[DFT-r2SCAN] Sc3IrO7 in C222_1: average Bader volume per Sc atom = 8.6 Å^3, average Bader volume per Ir atom = 11.4 Å^3, average Bader volume per O atom = 12.4 Å^3
[DFT-r2SCAN] CuCo4S8 in F-43m: average Bader volume per Cu atom = 13.0 Å^3, average Bader volume per Co atom = 9.0 Å^3, average Bader volume per S atom = 19.6 Å^3
[DFT-r2SCAN] DyRh2Zn20 in Fd-3m: average Bader volume per Dy atom = 16.3 Å^3, average Bader volume per Rh atom = 17.2 Å^3, average Bader volume per Zn atom = 14.7 Å^3
[DFT-r2SCAN] c-In2O3: average Bader volume per In atom = 12.3 Å^3, average Bader volume per O atom = 13.6 Å^3
[r2SCAN+rVV10] Ga2SbTe4 in P4/nnc: average Bader volume per Ga atom = 16.7 Å^3, average Bader volume per Sb atom = 31.1 Å^3, average Bader volume per Te atom = 39.8 Å^3
[r2SCAN+rVV10] C14H12BF2NO2 in Cc: average Bader volume per C atom = 10.5 Å^3, average Bader volume per H atom = 6.3 Å^3, average Bader volume per B atom = 1.1 Å^3, average Bader volume per O atom = 14.7 Å^3, average Bader volume per N atom = 12.0 Å^3, average Bader volume per F atom = 15.1 Å^3
[DFT-r2SCAN] Ca2ZnIn in P4/mmm: average Bader volume per Ca atom = 15.6 Å^3, average Bader volume per Zn atom = 33.5 Å^3, average Bader volume per In atom = 41.6 Å^3
[DFT-r2SCAN] RbBeInF6 in P2_1/m: average Bader volume per Rb atom = 22.8 Å^3, average Bader volume per Be atom = 1.3 Å^3, average Bader volume per In atom = 10.5 Å^3, average Bader volume per F atom = 13.4 Å^3
[DFT-r2SCAN] Co2Ni5Pt2 in C2/m: average Bader volume per Co atom = 10.2 Å^3, average Bader volume per Ni atom = 10.6 Å^3, average Bader volume per Pt atom = 16.6 Å^3
[DFT-r2SCAN] CaYCu2Ga4 in Amm2: average Bader volume per Ca atom = 13.1 Å^3, average Bader volume per Y atom = 15.8 Å^3, average Bader volume per Cu atom = 17.0 Å^3, average Bader volume per Ga atom = 19.8 Å^3
[DFT-r2SCAN] MgCu5 in P-62m: average Bader volume per Mg atom = 5.2 Å^3, average Bader volume per Cu atom = 13.9 Å^3
[r2SCAN+rVV10] KAgSn2Cl6 in P1: average Bader volume per K atom = 21.5 Å^3, average Bader volume per Ag atom = 20.5 Å^3, average Bader volume per Sn atom = 25.4 Å^3, average Bader volume per Cl atom = 30.6 Å^3
[r2SCAN+rVV10] CsScThSe5 in Cmcm: average Bader volume per Cs atom = 36.0 Å^3, average Bader volume per Sc atom = 10.9 Å^3, average Bader volume per Th atom = 20.8 Å^3, average Bader volume per Se atom = 33.6 Å^3
[DFT-r2SCAN] Ti2MoGa3 in Cmmm: average Bader volume per Ti atom = 11.2 Å^3, average Bader volume per Mo atom = 18.1 Å^3, average Bader volume per Ga atom = 17.3 Å^3
[r2SCAN+rVV10] Ag3In2GaSe6 in C2: average Bader volume per Ag atom = 23.7 Å^3, average Bader volume per In atom = 21.0 Å^3, average Bader volume per Ga atom = 14.8 Å^3, average Bader volume per Se atom = 31.7 Å^3
[r2SCAN+rVV10] C11H17ClO2 in P-1: average Bader volume per C atom = 8.0 Å^3, average Bader volume per H atom = 6.2 Å^3, average Bader volume per O atom = 15.9 Å^3, average Bader volume per Cl atom = 31.8 Å^3
[DFT-r2SCAN] HfNi4Zn in F-43m: average Bader volume per Hf atom = 12.8 Å^3, average Bader volume per Ni atom = 12.3 Å^3, average Bader volume per Zn atom = 12.8 Å^3
[DFT-r2SCAN] K2W(O2)4 in R-3c: average Bader volume per K atom = 19.5 Å^3, average Bader volume per W atom = 8.5 Å^3, average Bader volume per O atom = 14.5 Å^3
[r2SCAN+U+rVV10] Bi2FeO(SeO3)2Cl3 in P21/m: average Bader volume per Bi atom = 18.4 Å^3, average Bader volume per Fe atom = 7.6 Å^3, average Bader volume per Se atom = 13.8 Å^3, average Bader volume per Cl atom = 27.1 Å^3, average Bader volume per O atom = 13.7 Å^3
[DFT-r2SCAN] Ni4FeS4 in I-42m: average Bader volume per Ni atom = 11.9 Å^3, average Bader volume per Fe atom = 9.8 Å^3, average Bader volume per S atom = 19.2 Å^3
[DFT-r2SCAN] KGaO2 in Pbca: average Bader volume per K atom = 18.5 Å^3, average Bader volume per Ga atom = 8.9 Å^3, average Bader volume per O atom = 16.4 Å^3
[DFT-r2SCAN] SrCr5S8 in Cm: average Bader volume per Sr atom = 19.6 Å^3, average Bader volume per Cr atom = 9.8 Å^3, average Bader volume per S atom = 23.3 Å^3
[DFT-r2SCAN] LaVSi in P4/nmm: average Bader volume per La atom = 26.8 Å^3, average Bader volume per V atom = 13.0 Å^3, average Bader volume per Si atom = 25.7 Å^3
[DFT-r2SCAN] TmScO2Te in P2_1/m: average Bader volume per Tm atom = 13.6 Å^3, average Bader volume per Sc atom = 9.8 Å^3, average Bader volume per O atom = 13.2 Å^3, average Bader volume per Te atom = 41.1 Å^3
[r2SCAN+U] LaTiO3 in R-3c: average Bader volume per La atom = 17.8 Å^3, average Bader volume per Ti atom = 7.8 Å^3, average Bader volume per O atom = 12.4 Å^3
[r2SCAN+rVV10] Ba8P3NCl4 in R-3m: average Bader volume per Ba atom = 29.3 Å^3, average Bader volume per P atom = 41.0 Å^3, average Bader volume per N atom = 25.7 Å^3, average Bader volume per Cl atom = 36.4 Å^3
[DFT-r2SCAN] Y4Ga3Si in Pmm2: average Bader volume per Y atom = 17.7 Å^3, average Bader volume per Ga atom = 28.7 Å^3, average Bader volume per Si atom = 29.7 Å^3
[r2SCAN+rVV10] C11H20PPd in P-1: average Bader volume per Pd atom = 21.2 Å^3, average Bader volume per C atom = 10.2 Å^3, average Bader volume per P atom = 10.6 Å^3, average Bader volume per H atom = 6.6 Å^3
[r2SCAN+rVV10] ordered Cs0.5Rb0.5PbBi in Imm2: average Bader volume per Cs atom = 40.0 Å^3, average Bader volume per Rb atom = 30.9 Å^3, average Bader volume per Pb atom = 40.9 Å^3, average Bader volume per Bi atom = 44.8 Å^3
[DFT-r2SCAN] Y8GeP3S4 in R-3m: average Bader volume per Y atom = 15.3 Å^3, average Bader volume per Ge atom = 32.1 Å^3, average Bader volume per P atom = 30.3 Å^3, average Bader volume per S atom = 28.5 Å^3
[DFT-r2SCAN] LaYCo6 in R3m: average Bader volume per La atom = 19.9 Å^3, average Bader volume per Y atom = 14.7 Å^3, average Bader volume per Co atom = 14.6 Å^3
[DFT-r2SCAN] Rh4Ir5Pt in C2/m: average Bader volume per Rh atom = 13.3 Å^3, average Bader volume per Ir atom = 14.5 Å^3, average Bader volume per Pt atom = 15.4 Å^3